Calculated properties

BaPd (P63/mmc) was studied in GGA-PBE, where its magnetic moment equals 0.00 μB per atom.
Cd knocked out of GaSb at −2% strain was studied in PBEsol Born-Oppenheimer dynamics with relativistic knock-on kinematics, where its threshold electron beam energy for displacement damage equals 228 keV.
Measurements on IrSbTe (P213) find a density of 11.2 g/cm³ (pyrite type, 298 K, ordered, X-ray density). IrSbTe (P213) was studied in r²SCAN+D4, where its D_calc equals 11.06 g cm⁻³ and its formation energy ΔEcp relative to the most competing phases equals -99 meV/atom.
Within r²SCAN, the (101) surface of Pt2Mo-type MoNi2 (spin-restricted) is found to have a workfunction of 4.95 eV.
rhodium orthovanadate (Cmcm) was studied in r²SCAN, where its magnetic moment equals 0.00 μB per atom.
SnSe with 10^16 sodium dopant atoms per cubic centimetre, synthesized at 300 °C with the anion share set to 1 was studied in r²SCAN (remark: in holes, at the solubility limit), where its log₁₀ of the upper limit on doping in cm⁻³ equals 19.93.
ThAlGeSi (Cmcm) was studied in r²SCAN, where its atomic volume equals 20.0 Å^3/atom.
The He_i defect in Nb3NiSi3 (Immm) was studied in GGA-PBEsol, where its binding energy of an extra helium atom to the host lattice equals -2.16 eV, its relaxation volume Ω_rel of an interstitial helium atom equals 3.9 Å³ and its change in total magnetization of the cell upon insertion of one He atom equals 0.00 μ_B.